First-principles data

formula, space group, case, lab value, functional, remark, result
PbMgO2, "P4/nmm, #129", uniaxial strain ε = +0.8% along [001], -, HSE06@PBE, -, calculated direct band gap 2.856 eV
WMo3Se8, "Pmm2, #25", -, -, GFN1-xTB (tight binding), -, directionally averaged hole effective mass (harmonic mean) 0.970 m_e
NiCoO2, "R-3m, #166", uniaxial strain ε = +1.5% along [0001], -, PBEsol, -, calculated band gap 0.00 eV
CrMo2TiB4, "Amm2, #38", "(100) plane strained biaxially by +2%, remaining dimensions unchanged", -, PBE, -, net magnetization 0.09 Bohr magnetons per atom
TaZrSi2, "Pmc21, #26", -, -, vdW-DF-cx, -, density of electronic states g(E) within roughly 0.2 eV on either side of the Fermi level 0.440 states/eV per atom
cubic BaZrO3, Pm-3m, at 6 GPa, "BaZrO3 (cubic, Pm-3m) at ambient pressure: a = 4.185 Å; BaZrO3 (perovskite type, Pm-3m) at ambient pressure: density 6.232 g/cm³ (X-ray cell volume)", PBE, -, a-axis lattice constant 4.179 Å; ρ 6.290 g/cm3; ⟨dNN⟩ 2.263 Å; shortest center-to-vertex distance in the O coordination polyhedron 2.090 Å; maximum first-shell O–neighbour separation r_max 2.090 Å; relative volume change -3.618 %
ZrHfO3Te, -, "isolated sheet, uniaxial Δa/a0 = +2%, with a the shortest lattice vector", -, PBEsol, doubtful, calculated direct band gap 1.254 eV
CuFeBr4, Cmmm, -, -, PBEsol, -, atomic volume 24.0 A^3/atom
TiSiO4 (titanium orthosilicate), "R-3m, #166", at p = 8 GPa, -, rigid-ion Morse (force field), -, atomic volume 18.7 A^3/atom
CuRh3WTa, "R3m, #160", -, -, MACE-MPA-0 (machine-learned potential), -, atomic volume 14.8 A^3/atom
Sn3VS7Se, "P3m1, #156", (0001) plane strained biaxially by -2%, -, r2SCAN, -, density of electronic states g(E) within roughly 0.4 eV on either side of the Fermi level 0.256 states/eV per atom; spin polarization near the Fermi level 74.12 %; largest single-site spin moment (m_max) 1.325 Bohr magnetons
Hf2SrBaO6, "P4/mmm, #123", -, -, PBE, -, a-axis lattice constant 4.170 Å; lattice constant c 8.339 Å; ρ 7.764 g/cm3; ⟨dNN⟩ 2.248 Å; shortest center-to-vertex distance in the Hf coordination polyhedron 2.055 Å; maximum first-shell Hf–neighbour separation r_max 2.114 Å
ZnIn2S4 (zinc indium sulfide), "P63mc, #186", uniaxial strain ε = -3% along [1-100], -, PET-OMat-S+D3(BJ) (machine-learned potential), -, min. optical phonon freq. at Γ (imag. as negative) 12.41 1/cm
In2PAs, "P3m1, #156", -, -, GFN1-xTB (tight binding), -, B0 60 GPa
PtGe, F-43m, -, -, RPBE, without LO-TO splitting, highest Γ-point phonon frequency 212 1/cm
Pd, Fm-3m, -3% biaxial strain in the (001) plane, -, LAK, -, density of electronic states g(E) within roughly 0.2 eV on either side of the Fermi level 2.030 states/eV per atom; average vF 2.790 10⁵ m/s; strain energy Es 7.741 meV per atom; mean in-plane normal stress in the tension-positive convention -2.880 GPa